Formula & Symmetry & System & Functional & Distance from Zr to its nearest atom (at the core, charge 0) [Å] & Löwdin charge of Zr (at the core, charge 0) [e] & Distance of its best site from the core's centre (charge 0) [Å] & Excess Voronoi volume of its best site in the clean core (charge 0) [%] \\
\hline
Si & #227 & Zr_Si at a 60-degree perfect dislocation, Burgers vector 1/2⟨110⟩, line along ⟨110⟩, glide plane (111), core structure: glide set, with a 5/7 ring and its core atoms paired along the line, one defect per 15.4 Å of line & DFT-r2SCAN & 2.57 & 0.45 & 0.6 & 1.1 \\